Cl3 Cs1 Li2 in Pbcn, orthorhombic by r²SCAN+rVV10 => net moment 0.00 μB per atom
I-AuBr in I41/amd by r²SCAN+D4, averaged at 300 K => mean hole mass 0.74 mₑ
Br3 I3 O1 Sr4 in P63mc, hexagonal by r2SCAN => volume 32.6 Å³ per atom
ScRhP in P-62m by r2SCAN => density 6.57 g/cm³, energy above competing phases 8 meV/atom, cohesive energy 5.67 eV/atom, states at Fermi level 0.64 per eV per atom
Br1 I1 Tl2 in Pmma, orthorhombic by rev-vdW-DF2 => density 6.99 g/cm³
Be1 F6 Rb2 in Fm-3m, cubic by r2SCAN => density 3.35 g/cm³, energy above competing phases 232 meV/atom, cohesive energy 3.53 eV/atom, states at Fermi level 1.46 per eV per atom
NbCO4 in Cmmm by r²SCAN+D4 => calculated least direct gap 2.95 eV
Ba1 Pb3 in Pm-3m, cubic by r2SCAN => net moment 0.00 μB per atom
As1 B2 Na1 O6 in R-3, rhombohedral by r2SCAN => volume 9.7 Å³ per atom
Re4 Si1 V3 in R-3m, rhombohedral by r2SCAN => volume 13.6 Å³ per atom
Al3 Cl16 Li3 Si1 in P-43n, cubic by r2SCAN => static permittivity 3.5
cesium magnesium iodide in P63/mmc, hexagonal by HSE06 => calculated least direct gap 4.18 eV [observed: band gap = 4.8 eV (CsNiCl3 type, approximate value)]
C2 Hf4 In1 S1 in P-6m2, hexagonal by phonons alone in r²SCAN, at 300 K => mean free path of electrons at 300 K in r2SCAN 20.1 nm
AgCd2IO6 in R3 by r²SCAN, an upper bound => depth of the polar well 11.1 meV per atom, barrier to reversing the polarisation 23.0 meV per atom
rhombohedral double perovskite Ba2BiTaO6 by r2SCAN => density 8.00 g/cm³, energy above competing phases 10 meV/atom, cohesive energy 5.91 eV/atom
NaSnI3 in Cm by r²SCAN+rVV10 => net moment 0.00 μB per atom
Rb2SbClF4 in Cmcm by r2SCAN => density 4.04 g/cm³, energy above competing phases 58 meV/atom, cohesive energy 3.66 eV/atom
C2 In1 Na1 O6 in R-3, rhombohedral by HSE06 => energy of formation -1.65 eV per atom
Ga1 In1 S2 in P63mc, hexagonal by r2SCAN => energy of formation -0.70 eV per atom
K2Ti(BO3)2 in R-3m by HSE06 => volume 12.0 Å³ per atom
Li3 Pd2 in R-3m, rhombohedral by anisotropic Eliashberg theory in r²SCAN => superconducting temperature by anisotropic Eliashberg theory in r2SCAN 0.0 K
Ge1 O4 Ti1 in Cmmm, orthorhombic by r2SCAN (remark: without LO-TO splitting) => top optical phonon 826 cm⁻¹
Ca1 Si1 Sr1 in Pnma, orthorhombic by r²SCAN+rVV10, averaged at 300 K => mean hole mass 0.75 mₑ
Os2Ag3Al3 in P4/mmm by r2SCAN => net moment 0.00 μB per atom
Ge2SiO6 in P-31m by r2SCAN => volume 8.6 Å³ per atom
Al2 Sr1 Te4 in I422, tetragonal by HSE06 => calculated band gap 2.15 eV
Ac2 K1 Sb1 Te5 in Pmm2, orthorhombic by r²SCAN+rVV10 => net moment 0.00 μB per atom
Ca1 H7 Rh1 in Imm2, orthorhombic by r2SCAN => density 2.78 g/cm³, energy above competing phases 46 meV/atom, cohesive energy 2.98 eV/atom
B2 F7 Ga1 in C2, monoclinic by r²SCAN+rVV10 => volume 13.8 Å³ per atom
PbIF in P4/nmm by r²SCAN+rVV10 => density 7.43 g/cm³, energy above competing phases -18 meV/atom, cohesive energy 3.50 eV/atom
Ba2Sr2Bi in I4/mmm by a learned potential, on a structure that the potential relaxed and DFT didn't => volume by a learned potential, on a structure that it relaxed and DFT didn't 49.44 Å³ per atom, formation energy by a learned potential, on a structure that it relaxed and DFT didn't -0.466 eV per atom, energy above rivals by a learned potential, on a structure that it relaxed and DFT didn't 106 meV per atom
Lu2IrPd in Fm-3m by r2SCAN => resistivity at 300 K 5.8 μΩ cm